Simulation summary

compound	space group	functional	p-type doping limit above the VBM [eV]	CBM energy minus n-type Fermi-level pinning energy [eV]	higher of the two doping limits, each measured into the gap from its band edge [eV]
ZnSiP2	#33	the study of doping limits (r2SCAN, against HSE06's band edges)	-0.14	0.26	0.26